## Ge(100)-(2×1)-H with singly H-terminated dimer atoms, reaction Ge-H* + GaMe3 → Ge-Me* + GaHMe2 (ligand's swap with surface hydrogen), in-plane supercell area 1.28 nm²
r²SCAN+rVV10 results
R(Ge-C) in the transition-state geometry, new bond: 2.51 Å
R(Ga-H) in the transition-state geometry, new bond: 1.68 Å
transition-state interatomic distance of the Ge–H bond broken in the reaction: 1.83 Å
transition-state interatomic distance of the Ga–C bond broken in the reaction: 2.15 Å
lower bound on the magnitude of the imaginary frequency at the transition state: 169 1/cm